HSE06 at r²SCAN's lattice predicts that C on O's site next to interstitial F in α-quartz SiO2 [P3221] (charge +1, C1 symmetry, local vibrational mode: the highest of 2, mainly a stretch of F-C) (remark: its lab check passed, but had no case like this) has an ω_harm of 1434 cm-1.

HSE06 at r²SCAN's lattice gives a defect pair of H at an interstitial site and a Mg substitutional on Al (H_i–Mg_Al) in corundum (Al2O3) (charge 0, C1 symmetry, local vibrational mode: the 2nd highest of 3, a bend or wag of H across its bond to O) an ω_harm of 1375 cm-1.

DFT-PBEsol predicts that the band of the bend of OH bonded to two Ga (mixed with the bend of OH bonded to Ga; the 5th highest in wavenumber of 6 such; 5 modes per cell) on hydroxylated β-Ga2O3(010), with 5.8 terminal OH and 5.8 bridging OH per nm² (1.4 nm² cell) (remark: such values missed their lab check in r2SCAN+rVV10) has an ω_harm (intensity-weighted mean) of 957 cm-1.

r²SCAN+rVV10 predicts that the band of the scissor of NH2 bonded to Si (3 modes per cell) at the reacting site after the step N-H* + Hf(NMe2)4 → N-Hf(NMe2)3* + HNMe2 on β-Si3N4(0001) with NH2 and NH coverages of 6.0 and 6.0 nm⁻² (1.5 nm² cell) (remark: such values missed their lab check in r2SCAN+rVV10; the product may have lower forms) has an ω_harm (intensity-weighted mean) of 1546 cm-1 and a harmonic wavenumber ν̃ of the deuterated analogue (D instead of H) of 1151 cm-1.

DFT-PBEsol gives the band of the Hf-Cl stretch of Cl bonded to Hf (the higher in wavenumber of 2 such; one mode per cell) at the reacting site after the step HfCl4 → HfCl3* + Cl* on clean p(2×2)-reconstructed Si(100) surface with asymmetric dimers (1.2 nm² cell) (remark: the product may have lower forms) a harmonic vibrational wavenumber ν̃ of 389 cm-1.

rev-vdW-DF2 predicts that the band of the O-H stretch of OH bonded to two In (one mode per cell) at the reacting site before the step O-H* + MoO2Cl2 → O-MoO2Cl* + HCl on hydroxylated (111) facet of bixbyite-structured In2O3 with 3.4 bridged OH groups/nm² (1.8 nm² cell) (remark: such values missed their lab check in r2SCAN+rVV10) has a harmonic vibrational wavenumber ν̃ of 3669 cm-1.

PBEsol at r²SCAN's lattice gives C on O's site next to In on Hf's site in monoclinic HfO2 [P21/c] (charge 0, at a 3-fold site of O, C1 symmetry, local vibrational mode: the only one, mainly a stretch of O-C) (remark: its lab check passed, but had no case like this) an ω_harm of 940 cm-1.

rev-vdW-DF2 gives the band of the bend of SiH bonded to two Ge and Si (4 modes per cell) at the reacting site before the step Si-H* + Hf(NMe2)4 → Si-Hf(NMe2)3* + HNMe2 on (2×1)-reconstructed Si0.5Ge0.5(100) surface with each dimer atom capped by a single H (1.2 nm² cell) (remark: one random arrangement of the alloy) an ω_harm (intensity-weighted mean) of 585 cm-1.